Calculated properties

| Crystal | Space group | Case | Functional | Remark | Surface energy [J/m2] |
|---|---|---|---|---|---|
| hexagonal Hf₂Co₃Ge(101̄0) slab | P6₃/mmc, no. 194 | 8.6 Å film | optPBE-vdW | doubtful: it includes the strain energy of another functional's geometry | 2.48 |
| tetragonal MoRh₃Zn₂(101) slab | P4/mmm, no. 123 | 8.2 Å film | LDA | doubtful: it includes the strain energy of another functional's geometry | 2.61 |
| rhombohedral CdZn₂S₂Se(112̄0) slab | R3m, no. 160 | 7.9 Å film | r²SCAN | - | 0.32 |
| monoclinic Sc₅Co(100) slab | C2/m, no. 12 | 10.1 Å film | HSE06 | doubtful: it includes the strain energy of another functional's geometry | 1.16 |
| rhombohedral Mo₂C (molybdenum hemicarbide) | R3̄m, no. 166 | (112̄0)-oriented surface, 7.4 Å film | r²SCAN+SOC | - | 3.31 |
| BaAg2HfSe4 | I222 | (001) surface, 12.8 Å film | PET-MAD-S 1.6 (machine-learned potential) | - | 0.28 |
| rhombohedral Y₂GaTe(101̄0) slab | R3̄m, no. 166 | 9.3 Å film | PET-OMAD-S (machine-learned potential) | - | 0.90 |
| monoclinic MnPd₁₀(001) slab | C2/m, no. 12 | 11.8 Å film | SevenNet-l3i5 (machine-learned potential) | - | 1.42 |
| orthorhombic TaIr(001) slab | Pmma, no. 51 | 4.8 Å film | HSE12s | doubtful: it includes the strain energy of another functional's geometry | 2.30 |
| rhombohedral Cd₂Zn₂S₃Te(112̄0) slab | R3m, no. 160 | 4.0 Å film | WC | doubtful: it includes the strain energy of another functional's geometry | 0.28 |
| orthorhombic Ti₃MoGa₂(100) slab | Cmmm, no. 65 | 4.3 Å film | PET-OMAD-S (machine-learned potential) | - | 1.86 |
| Ga3Al2PAs4 | Cm | (010) surface, 4.0 Å film | PET-MAD-S 1.6 (machine-learned potential) | - | 0.63 |
| tetragonal Pt₂CuGa(100) slab | I4/mmm, no. 139 | 7.9 Å film | HISS+SOC | doubtful: it includes the strain energy of another functional's geometry | 1.91 |
| monoclinic Ta₅Pt(100) slab | C2/m, no. 12 | 4.8 Å film | HSE06 | doubtful: it includes the strain energy of another functional's geometry | 3.55 |
| orthorhombic Fr₅Br₄I(100) slab | Immm, no. 71 | 10.5 Å film | r²SCAN+D3(BJ) | - | 0.21 |
| hexagonal Sc₄C₂SSe(112̄0) slab | P6̄m2, no. 187 | 5.2 Å film | PBEsol | - | 1.84 |